Simulation summary

GaAlSeS (P3m1), sheet, 4 layers by vdW-DF3-opt1 (remark: doubtful) → conduction band minimum below the vacuum level 3.64 eV